Simulation summary

Q: What does r²SCAN+rVV10 give for Mn1 Ni1 Se4 (space group P2/m, monoclinic)?
A: The monolayer work function is 5.23 eV, the monolayer thickness t (top to bottom atomic plane) is 2.75 Å, the layer strain upon isolation from the bulk is -0.6 %, the repeat distance per layer in the bulk is 5.71 Å and the shortest interlayer contact is 3.57 Å.

Task: estimate the r²SCAN+rVV10 result for Bi3 S6 Sn1 (space group P2₁/m, monoclinic).
Answer: monolayer work function 4.68 eV, monolayer thickness t (top to bottom atomic plane) 10.04 Å, repeat distance per layer in the bulk 11.14 Å and shortest interlayer contact 3.17 Å